Simulation summary

S interstitial at the asymmetric Σ75 (3 -4 0)/(2 -11 10) grain boundary in bcc Mo (52.2°), rank 31 among 93 sites, lowest MLIP energy first, solute density 0.67 nm⁻² by r²SCAN (remark: the solute changed the boundary's structure) → shortest S-Mo contact 2.25 Å, Bader charge of the S solute -1.16 e, Voronoi volume of the S solute 13.9 Å³